Simulation summary

Within r²SCAN, Li2AgF3 (P-3m1) is found to have a formation energy of -2.52 eV per atom.